At the r2SCAN meta-GGA level, LaY2Co9 in R-3m shows a magnetic polarization J of 0.78 T and a spin polarization P at the Fermi energy of -50 %. At the r2SCAN meta-GGA level, Zr3Fe2In3 in P-62m shows a magnetic polarization J of 0.18 T and a spin polarization P at the Fermi energy of 15 %.